We ran r2SCAN on an O atom (bonded to 1 In, 1 Ga and 2 Zn; to 1 Ga and 2 Zn without the defect; 3.85 Å from the defect) at an O vacancy (charge +2; the missing O was bonded to 3 Ga; nearest metals Ga at 1.7 Å, Ga at 2.1 Å, Ga at 2.7 Å, Ga at 2.7 Å and In at 3.3 Å) in amorphous InGaZnO4 cooled from the melt at 3 K/ps (remark: not checked against measurements; a learned potential made the glass; includes a lasting rearrangement of the glass; without the cell's charged background, about 0.2 eV higher per unit of positive charge; with the core hole its sign may differ) and found that its initial-state oxygen 1s core-electron binding energy minus its mean value in the film without defects is -0.12 eV and its defect-induced initial-state shift in the O 1s binding energy of the same atom is 0.15 eV.